HfNCl/HfN(100) with mixed Hf/N termination
functional: RPBE//rev-vdW-DF2
remark: the same calculation in rev-vdW-DF2 missed its lab check
formation energy (against Hf(s), HCl(g), NH3(g) and H2(g)): -1.75 eV

monoclinic HfO2, Se_O center, O site in a shell of 4 Hf, mean radius 2.20 Å, charge states +4 and +3 with net moments of 0 μB and 1 μB respectively, the +3 state being metastable
functional: HISS
remark: it has rearranged away from the named sites; one charge is never the lowest (negative U); an unsure charge correction; the host also self-traps holes; such values missed their lab check
emission width at 0 K (hole capture at charge +3): 0.61 eV

gaseous GeH3(SiH3)⁻, doublet, anion of: (silyl)germane
functional: ωB97X-D3(BJ)
remark: the ion is at best metastable
zero-point energy: 1.165 eV
lowest harmonic wavenumber: 161 cm-1
highest harmonic wavenumber: 2084 cm-1

amorphous In-Ga-Zn oxide (In:Ga:Zn = 1:3:6), O atom (bonded to 1 Ga and 2 Zn; to 1 Ga and 3 Zn without the defect; 2.36 Å from the defect) at an O vacancy holding one H (charge -1; as H on metal; the missing O was bonded to 1 Ga and 3 Zn; nearest metals Ga at 1.7 Å, Zn at 2.0 Å, Zn at 2.7 Å, Zn at 3.1 Å and Zn at 3.2 Å)
functional: LAK on r²SCAN geometries
remark: such values missed their lab check; a learned potential made the glass; it may ionize in a larger cell; metals trap two of the electrons, and in HSE06 such forms are almost never as stable as charge +1
quadrupole coupling C_Q of ¹⁷O: 4.76 MHz

bare amorphous InGaZnO4 substrate, C atom (in C2H5; bonded to 3 H and C) of reacted ZnEt2 (split into C2H5Zn (on O) and C2H5 (on In)), adsorbate coverage of 0.86 per nm²
functional: HSE06 ΔSCF on r²SCAN+rVV10 geometries
remark: its lab check passed, but had no case like this; one small patch, and a learned potential made the glass; other products may be lower
core-level C 1s binding energy (from the vacuum level of the adsorbate-free surface, calibrated to one measured line): 290.64 eV

surface reaction BH3_ads → BH2_ads + H_ads on Ru(0001) with 11.8 × 10¹⁴ cm⁻² of preadsorbed F, simulation cell of 1.02 nm² in the surface plane
functional: harmonic transition-state theory on r²SCAN+rVV10//rev-vdW-DF2
remark: the same calculation in rev-vdW-DF2 missed its lab check on clean surfaces' barriers; the barrier may be too high, as the path starts above the reactants' lowest state; any barrier to entering the layer is left out
log10 of the reaction probability per collision from the gas (300 °C, if the layer doesn't block it): 0.0

hydroxylated α-cristobalite SiO2(101) with 4.9 single silanols per nm², reaction O-MoCl4* + GeH4 → O-MoHCl3* + GeH3Cl (ligand swap with a co-reactant; following O-H* + MoCl5 → O-MoCl4* + HCl; the grafted Mo is bonded to one O of the surface), 1.63 nm² slab cell
functional: RPBE//r²SCAN+rVV10
remark: not checked against measurements
activation barrier (from the adsorbed state): 0.89 eV
transition-state energy (relative to the separated reactants): 1.15 eV
reverse barrier (from the adsorbed products): 0.71 eV
overall barrier (largest rise from any state to a later one, desorption included): 1.15 eV

clean Mo(110), reaction MoO2Cl2 → MoO2Cl* + Cl* at a full inhibitor layer of 1-hexyne (bound by BuCCH → C6H9* + ½ H2; 5.9 per nm²), 1.54 nm² periodic slab, gas held at 10 Pa
functional: transition-state theory on optB88-vdW//r²SCAN+rVV10
remark: not checked against measurements; from a constrained structure, not a true saddle; the inhibitors move aside, over an unknown barrier; the top may be a constrained point on the way into the layer; with estimated vibrations
Arrhenius activation energy of the reaction from the adsorbed state (400 °C): 2.29 eV
log10 of the rate constant of the reaction from the adsorbed state in s⁻¹ (400 °C): -5.3
log10 of the reverse rate constant in s⁻¹ (400 °C): 1.6
log10 of the forward rate per site in s⁻¹, ignoring the reverse reaction (400 °C): -14.7

elementary step SiI3OC(CH3)(CHC(CH3)(O))* → SiI2OC(CH3)(CHC(CH3)(O))* + I* over the Co/Si-terminated CoSi(100) slab
functional: harmonic transition-state theory on r²SCAN+rVV10//rev-vdW-DF2
remark: the same calculation in rev-vdW-DF2 missed its lab check on barriers; a lower, chelated state may have been missed; the slab's lower magnetic state isn't used
log10 of the forward rate constant in s⁻¹ (200 °C): 9.4
log10 of the forward rate constant in s⁻¹ (300 °C): 10.1
log10 of the forward rate constant in s⁻¹ (400 °C): 10.6

a-In-Ga-O (cation ratio In:Ga = 1:5), Ga atom (bonded to 5 O at 1.83 to 2.04 Å), sample 1, generated by quenching, no defect introduced
functional: HSE06 on r²SCAN geometries
remark: such values missed their lab check; a learned potential made the glass
quadrupole coupling C_Q of ⁷¹Ga: -25.9 MHz

protonolysis reaction RhCl(CO)2(g) + HI(g) → RhI(CO)2(g) + HCl(g)
functional: ωB97M-V//ωB97X-D3(BJ)
remark: this method missed its lab check on transition metals' reaction enthalpies
reaction enthalpy at 298 K: -28.0 kJ/mol
Gibbs energy of reaction at 100 °C and 1 bar: -26.6 kJ/mol
Gibbs energy of reaction at 200 °C and 1 bar: -26.1 kJ/mol
Gibbs energy of reaction at 300 °C and 1 bar: -25.6 kJ/mol
Gibbs energy of reaction at 400 °C and 1 bar: -25.0 kJ/mol

bare α-Al2O3(0001), C atom (bonded to 3 C and Pt) of intact adsorbed Pt(MeCp)Me3, coverage 0.73 per nm²
functional: r²SCAN ΔSCF on r²SCAN+rVV10 geometries
remark: not checked against measurements
core-level C 1s binding-energy shift (relative to C bonded to 3 C and Pt in gaseous Pt(MeCp)Me3): 0.08 eV
initial-state part of the C 1s shift (relative to C bonded to 3 C and Pt in gaseous Pt(MeCp)Me3): 0.93 eV
final-state (screening) part of the C 1s shift (relative to C bonded to 3 C and Pt in gaseous Pt(MeCp)Me3): -0.85 eV

Si–H bond oxidation in Si(OH)F2-H by aqueous HO2⁻, 3 extra explicit H2O, [etchant] = 1 M, multistep oxidation pathway
functional: DLPNO-CCSD(T)/CBS//B3LYP-D4 plus ωB97M-V/SMD solvation
remark: this method missed its lab check; the vibrations don't confirm a saddle
Gibbs energy of the first transition state relative to the separated reactants (Si-O forms, 25 °C): 28.6 kJ/mol

Ga2O3 in the amorphous state, Ga atom (bonded to 5 O; 3.87 Å from the defect) at an O vacancy (charge 0; the missing O was bonded to 3 Ga; nearest metals Ga at 1.7 Å, Ga at 1.9 Å, Ga at 3.1 Å, Ga at 3.2 Å and Ga at 3.7 Å)
functional: r²SCAN
remark: not checked against measurements; a learned potential made the glass; includes a lasting rearrangement of the glass; with the core hole its sign may differ
initial-state Ga 1s binding-energy shift (relative to its element's mean in the defect-free film): -0.16 eV
initial-state Ga 1s binding-energy shift (relative to the same atom without the defect): -0.26 eV

the gas-phase dissociative ionization e⁻ + RhS → Rh⁺ + S + 2 e⁻
functional: CCSD(T)//ωB97X-D3(BJ)
remark: not checked against measurements; a large triples correction; an atom's spin-orbit lowering may be too small
thermochemical threshold energy at 0 K: 10.99 eV

dissociation of adsorbed CH3C into adsorbed CH2C and H on Ir(211)
functional: RPBE//rev-vdW-DF2
activation barrier from the adsorbed reactant: 0.71 eV